Q: What does LC-ωPBE-D3(BJ)/SMD//B3LYP-D4 give for the cleavage of the Si(OH)2-Si backbond by HF2⁻ in water on an edge of the H-capped Si10 cage model of Si(100) (associative alternative to the lowest reaction path identified, at 1 M etchant with 3 more explicit waters) (remark: this method missed its lab check)?
A: The activation free energy at 25 °C (largest rise from the reactants or any earlier minimum) is 70.9 kJ mol⁻¹.

Task: estimate the optB88-vdW//rev-vdW-DF2 result for H2O on Ru(0001) with 2.9 TMM nm⁻² preadsorbed (1.02 nm² cell, tmm: trimethylenemethane) (remark: the same calculation in rev-vdW-DF2 missed its lab check on clean surfaces).
Answer: adsorption energy E_ads (negative = bound) -0.23 eV

Task: estimate the r2SCAN+rVV10 result for the etch step (*Ge)2GeF2 + H2O(g) → (*Ge)GeF2(OH) + *GeH (H2O breaking the Ge-Ge back bond; once the site has reacted with 1 F2) on (111) surface of germanium with every outermost atom terminated by a single fluorine atom (simulation cell of 1.25 nm²) (remark: not checked against measurements; an adsorbed atom starts beneath the surface).
Answer: energy change on adsorption of the intact reactant (negative if bound) -0.65 eV, energy of the product state with respect to the non-interacting reactants 0.14 eV and energy of reaction from isolated reactants to product at the most favorable site sampled 0.01 eV

Task: estimate the HSE06 result for a Ni_Zr center in m-ZrO2 (charge 0, spin 1, about C1 symmetry, nucleus: Ni with 6 O at 1.86 to 2.18 Å, part of the defect and with the most spin) (remark: a lower, rearranged state exists).
Answer: Voronoi spin population of the atom 1.025 electrons, site-projected net spin of s character (PAW sphere) 0.008 electrons, l = 1 component of the spin population in the atom's PAW sphere 0.002 electrons and d contribution to the site's PAW-sphere spin magnetisation 1.005 electrons

Task: estimate the harmonic transition-state theory on optB88-vdW//rev-vdW-DF2 result for the reaction CoH(PF3)4* → CoH(PF3)3* + PF3* on Co/Si-terminated CoSi2(110) (remark: the same calculation in rev-vdW-DF2 missed its lab check on barriers).
Answer: log10(k1/s⁻¹), forward step, T = 200 °C -0.1, log10(k1/s⁻¹), forward step, T = 300 °C 2.4, log10(k1/s⁻¹), forward step, T = 400 °C 4.1, log10 kb (s⁻¹ per site, unit coverages) at 300 °C -15.8 and log₁₀ of the surface reaction probability per collision from the gas phase at 300 °C -9.1

Task: estimate the r2SCAN+rVV10 result for the reaction WF5* → WF4* + F* (further dissociation; following WF6 → WF5* + F*; the grafted W is bonded to one N of the surface) on bare TiN film surface, (100) orientation (A = 1.16 nm² per surface cell) (remark: not checked against measurements; its electronic state is in doubt).
Answer: forward reaction barrier, Ea,fwd 1.33 eV and reverse activation barrier Ea(rev) 0.80 eV

Q: What does HSE06 give for the (Ni_i + Sn_Si) complex in diamond cubic Si (charge +1, spin 1/2, about Cs symmetry, nucleus: Si with 4 Si at 2.34 to 2.37 Å, 4.46 Å from the atom with the most spin, mean of 2 alike) (remark: sensitive to the k-mesh; the isotropic part lacks core polarization)?
A: The ²⁹Si HFC Axx (principal value of smallest magnitude) is -5.00 MHz, the intermediate-magnitude principal value of the ²⁹Si hyperfine tensor is -5.39 MHz and the ²⁹Si principal hyperfine coupling constant of largest magnitude is -13.2 MHz.

Task: estimate the r2SCAN+rVV10 result for a bilayer of MoSiGeN4 (N-Si-N-Mo-N-Ge-N from the bottom) on MoSi2N4 in AbBcBbA BcCaCcB stacking (sites lettered from the bottom, anions in capitals, strained to a common lattice) (remark: not checked against measurements).
Answer: vertical separation between the closest atomic planes of neighboring layers 2.990 angstrom, out-of-plane potential difference (top minus bottom, in vacuum) -438.3 mV, frequency of the shearing vibration between rigid layers 18.1 cm⁻¹, rigid-layer breathing mode frequency 32.5 cm⁻¹ and sheet density of electrons donated by the lower layer to the upper layer -2.91 ×10¹² cm⁻²

Q: What does r2SCAN+rVV10 with HSE06 band edges give for a Bi_S center in ordered GeSe0.75S0.25 in #2 (atomically ordered alloy) (remark: this method missed its lab check)?
A: The maximum stable charge state, q_max is 1 e and the q_min (lowest stable charge state) is -1 e.

Task: estimate the ωB97X-D3(BJ) result for the gas-phase reaction RuClF4 + HCl → RuCl2F3 + HF.
Answer: r(Ru–F) of the reacting bond in the first reactant 1.83 angstrom, Mayer bond order of the reacting Ru-F bond in the first reactant 0.88, Ru Hirshfeld charge (first reactant) 0.91 e, separation between the H and Cl atoms of the second reactant's reacting bond 1.28 angstrom and Mayer bond order in reactant 2 of the H–Cl bond involved in the reaction 0.99

Q: What does r2SCAN+rVV10 on rev-vdW-DF2 geometries give for an ordered monolayer of the thiol C7H8S (R-SH → RS* + ½ H2, R = benzyl) on bare Ir(111) (4.49 molecules per nm², 2 per cell) (remark: this kind of calculation missed its lab check; such changes were mostly too negative)?
A: The work-function modification Δϕ due to the coating is -1.99 eV.

Task: estimate the RPBE on rescaled r2SCAN geometries result for an added nitrogen atom in amorphous Ta75Si25 (one supercell, saddle-point configuration of the least-barrier path connecting periodic images, distances to Si 1.82 Å and to Ta 2.12, 2.14, 2.36, 2.44, 2.65 Å, classical (no ZPE)) (remark: not checked against measurements; for H in metallic glasses such barriers are mostly above the measured ones; a learned potential made the glass).
Answer: activation energy Qp for permeation from gaseous N2 on a per-atom basis -0.01 eV

Q: What does binary-encounter-Bethe (BEB) theory on G0W0 levels//ωB97X-D3(BJ) give for gaseous ZnF2 (name: zinc difluoride) (remark: this method missed its lab check)?
A: The maximum total electron ionization cross section σ_max is 5.39 Å².

Task: estimate the RPBE result for interphase-boundary diffusion of P along coincidence-matched Ru(0001)/N-terminated TiN(111) (16:13 coincidence cell, rotation angle 13.9°, TiN strained by 0.3% and 0.3%) (remark: the same calculation in r2SCAN missed its lab check; an idealized interface).
Answer: vacancy-mediated migration barrier of substitutional P on Ru sites along [2-1-10], as an P–vacancy pair 1.54 eV, vacancy-mediated migration barrier of substitutional P on Ru sites along [01-10], as an P–vacancy pair 1.54 eV, energy barrier for P interstitial or interstitialcy migration along [2-1-10] 1.67 eV and energy barrier for P interstitial or interstitialcy migration along [01-10] 1.67 eV

Q: What does r²SCAN give for the C interstitial near the SiO2/4H-SiC(1-100) interface (interface 1, site 2.4 Å inside 4H-SiC, bonding (1C, 2Si) at +2 and (1C, 3Si) at -2) (remark: one site in one model; shallow levels aren't counted; the defect moves or rebonds away from this site; its depth differs with its charge)?
A: The lowest-formation-energy charge state with the Fermi level at the valence band edge of 4H-SiC is 2 e and the stable charge state for EF at the 4H-SiC conduction band minimum is -2 e.

Task: estimate the optB88-vdW//rev-vdW-DF2 result for the reaction CH4* → CH3* + H* on Si-terminated NbSi2(10-12) precovered with 7.8 CH3 per nm² (1.53 nm² cell) (remark: not checked against measurements; the surface itself rearranges; the layer rearranges into a higher form than its reference, and a lower one may exist; may include a further rebuilding of the surface).
Answer: ΔrE for separately adsorbed species 0.44 eV

Task: estimate the HSE06 result for interstitial Li in rhombohedral BaTiO3 in R3m (remark: a lower state may be missing; a further charge may be stable; this method missed its lab check).
Answer: maximum stable charge state, q_max 1 e and q_min (lowest stable charge state) 0.00 e

Q: What does PBEsol give for the band of the O-H stretch of weakly hydrogen-bonded OH bonded to Si (the lower in wavenumber of 2 such; one mode per cell) at the reacting site after the step O-MoOCl3* + H2O → O-MoOCl2(OH)* + HCl (earlier: MoOCl4 binds at O-H and loses Cl as HCl) on α-cristobalite SiO2(101) with 4.9 single silanols per nm² (1.6 nm² cell) (remark: not checked against measurements; the product may have lower forms)?
A: The IIR per cell (E ⊥ surface) is 210 km/mol.

Q: What does rev-vdW-DF2 give for CH3CHCH(a) → CH2CHCH(a) + H(a) on the Al-terminated (100) face of NiAl?
A: The C-H bond length in the transition state (breaking bond) is 1.67 angstrom, the magnitude of the imaginary vibrational wavenumber at the saddle point, slab kept rigid is 1099 cm⁻¹, the Q_ads^TS (Bader, net) is -2.65 e and the ZPE correction to the forward barrier is -0.18 eV.

Task: estimate the B3LYP-D4/C-PCM result for the earliest intermediate in the cleavage of the Si-Ge bond joining SiH(GeH3)2 to GeH3 (a SiGe cluster model) by aqueous HF2⁻ accompanied by NH4⁺ (3 further explicit waters, etchant at 1 mol/L, its parts already together, associative path; at this point: adduct).
Answer: r(Si–Ge_leaving) 2.552 angstrom, Si–F bond distance (new bond) 1.871 angstrom and ∠(new ligand–central atom–leaving group) 175 °

Q: What does HSE06+D3(BJ) give for a near-interfacial O_i defect in the a-Al2O3/single-layer MoS2 heterostructure (5.5 Å into the amorphous Al2O3 from interface 1, bonded to 2 Al + 1 O at charge +1, bonded to 3 Al at charge -2, Fermi level at the VBM of monolayer MoS2, against O2 molecules) (remark: one site in one model; not converged with the cell's size; its depth differs with its charge; not checked against measurements)?
A: The formation energy of the defect with charge q = -2 is 2.39 eV.

Q: What does HSE06 give for the (V_O + N_O) complex in periclase (MgO) (charge 0, spin 1/2, about C2v symmetry, nucleus: O with 6 Mg at 2.09 to 2.14 Å, 2.09 Å from the atom with the most spin)?
A: The a_iso(¹⁷O) is -17.3 MHz, the anisotropic ¹⁷O hyperfine coupling constant b (A∥ = a + 2b) is -3.23 MHz, the ¹⁷O quadrupolar coupling constant CQ is -0.50 MHz, the quadrupole asymmetry parameter is 0.83, the Voronoi spin population of the atom is 0.021 electrons and the site-projected net spin of s character (PAW sphere) is 0.002 electrons.

Task: estimate the r²SCAN result for the (H_i + V_As) complex in zinc blende GaAs (μ_tot(q = -1) = 1 μB, μ_tot(q = -2) = 0 μB) (remark: one charge is never the lowest (negative U); the same atoms are lower as another defect; one vibration describes it poorly; such values missed their lab check).
Answer: effective harmonic phonon energy of the q = -1 potential energy curve in the -1/-2 configuration coordinate diagram 9 meV, mean number of phonons emitted (Huang–Rhys factor) on relaxing in charge state -2 from the charge -1 geometry 57 and effective harmonic phonon energy of the q = -2 potential energy curve in the -1/-2 configuration coordinate diagram 12 meV

Task: estimate the HSE06 ΔSCF on r2SCAN+rVV10 geometries result for an S atom (in F3S, which has no bond to the surface; bonded to 3 F) of reacted SF4 (split into F3S (with no bond to the surface) and F (on Hf)) on fluorinated m-HfO2(-111) at a coverage of 18.3 F atoms nm⁻² (surface concentration Γ = 0.76 nm⁻²) (remark: its lab check passed, but had no case like this; the surface is metastable, as it has a lower form; other products may be lower; less sure, as electrons probably drifted into a level that the hole pulls down; functionals disagree widely).
Answer: S 2p3/2 binding energy (referenced to the vacuum level of the adsorbate-free surface, calibrated to one measured line) 178.67 eV